Simulation summary

bare Ru(0001), H2O adsorbed on a full inhibitor layer of 2,2,6,6-tetramethyl-3,5-heptanedione (enol) (bound by Hthd → C11H19O2* + ½ H2; 1.9 per nm²), 1.57 nm² cell / transition-state theory on r2SCAN+rVV10 (remark: this method missed its lab check on layers' densities and losses; the reference surface relaxed to a lower form) / activation energy of non-dissociative desorption at 250 °C (Arrhenius): 1.28 eV / log10 of the frequency factor for molecular desorption in s⁻¹ at 250 °C: 16.9 / log10(k_des/s⁻¹) for molecular desorption at 150 °C: 1.7 / log10(k_des/s⁻¹) for molecular desorption at 250 °C: 4.6 / log10(k_des/s⁻¹) for molecular desorption at 350 °C: 6.6 / log10(k_des/s⁻¹) for molecular desorption at 450 °C: 8.0
bare TiN(100), trimethylgallium adsorbed on a full inhibitor layer of butanethiol (bound by BuSH → C4H9S* + ½ H2; 5.6 per nm²), less one molecule per cell,, 1.78 nm² cell, gas at 10 Pa / transition-state theory on r2SCAN+rVV10 (remark: not checked against measurements; the reference layer relaxed to a lower form; with estimated vibrations) / log10(equilibrium coverage) of the molecularly adsorbed species at 250 °C, as a fraction of sites and with reactions neglected: -8.8
amorphous SiO2 with 4.1 OH per nm², carrying the product of O-H* + Ru(acac)2(CO)2 → O-Ru(acac)(CO)2* + Hacac, H2 adsorbed, in-plane cell area 1.45 nm² / transition-state theory on HSE06-D3(BJ)//r2SCAN+rVV10 (remark: not checked against measurements; one patch of a glass that a learned potential made; the precursor's own reaction is doubtful; the slab has a lower form) / activation energy of non-dissociative desorption at 250 °C (Arrhenius): 0.57 eV / log10(k_des/s⁻¹) for molecular desorption at 150 °C: 8.7 / log10(k_des/s⁻¹) for molecular desorption at 250 °C: 10.0 / log10(k_des/s⁻¹) for molecular desorption at 350 °C: 10.8 / log10(k_des/s⁻¹) for molecular desorption at 450 °C: 11.5
clean W(110), TaCl5 adsorbed on a full inhibitor layer of aniline (bound by aniline → C6H6N* + ½ H2; 2.7 per nm²), in-plane cell area 1.48 nm² / optB88-vdW//r2SCAN+rVV10 (remark: not checked against measurements) / molecular ΔE_ads (negative for binding): -1.23 eV
amorphous HfO2 with 6.7 OH per nm², reaction O-H* + Hf(NMe2)4 → O-Hf(NMe2)3* + HNMe2 (Hf(NMe2)4 = tetrakis(dimethylamido)hafnium) at a full inhibitor layer of pinacolborane (bound by HBpin + H* → BC6H12O2* + H2; 3.3 per nm²), less one molecule per cell,, 1.19 nm² cell / rev-vdW-DF2//r2SCAN+rVV10 (remark: not checked against measurements; a surface atom is drawn up, over an unknown barrier; an unconfirmed saddle; one patch of a glass that a learned potential made) / transition-state energy relative to the separated reactants: 2.09 eV / activation energy from the adsorbed state: 2.92 eV / ETS(inhibited) − ETS(uninhibited), each at its best site: 3.76 eV
amorphous Si₃N₄ with 4.3×10¹⁴ cm⁻² NH₂ and 4.3×10¹⁴ cm⁻² NH, reaction N-H* + HfCl4 → N-HfCl3* + HCl at a full inhibitor layer of phenol (bound by phenol → C6H5O* + H*; 1.7 per nm²), 1.16 nm² periodic slab, gas held at 10 Pa / transition-state theory on rev-vdW-DF2//r2SCAN+rVV10 (remark: not checked against measurements; its edge-sharing tetrahedra may be unusually reactive; one patch of a glass that a learned potential made; the slab has a lower form; with estimated vibrations) / kB T² d ln k/dT for the reaction from the adsorbed state at 250 °C: 0.59 eV / log10 of the rate constant from the adsorbed state in s⁻¹ at 250 °C: 7.4 / base-10 logarithm of the reverse rate coefficient in s⁻¹ at 250 °C: 5.8 / Ea for desorption of the gaseous product (Arrhenius, 250 °C): 0.99 eV / log10 k_des (k_des in s⁻¹) for the gaseous product at 250 °C: 6.2 / log10 of the probability of reaction per gas-surface collision at 250 °C: 0.0
clean Cu(111), HfCl4 adsorbed on a full inhibitor layer of phenylphosphonic acid (bound by PhPO3H2 → PC6H6O3* + ½ H2; 4.7 per nm²), less one molecule per cell,, in-plane cell area 1.48 nm² / transition-state theory on rev-vdW-DF2//r2SCAN+rVV10 (remark: not checked against measurements; it binds more strongly between the inhibitors; with estimated vibrations) / activation energy of non-dissociative desorption at 250 °C (Arrhenius): 0.37 eV / log10(k_des/s⁻¹) for molecular desorption at 150 °C: 12.0 / log10(k_des/s⁻¹) for molecular desorption at 250 °C: 12.9
amorphous Al2O3 with 7.2 OH per nm², reaction O-H* + SiHCl3 → O-SiCl3* + H2, 1.11 nm² cell / optB88-vdW//r2SCAN+rVV10 (remark: r2SCAN+rVV10 missed its lab check on barriers; a higher saddle may lie on the way; one patch of a glass that a learned potential made; other bonds change too; the slab has a lower form) / transition-state energy relative to the separated reactants: -0.32 eV